Crystal; Symmetry; System; Theory; Ionization potential [eV]
Cl4LiTl; C2/m; isolated sheet, 1 layer; HISS; 9.44
K2Se4TlV; I-42m; (001) surface plane, 11.4 Å film; r2SCAN; 5.56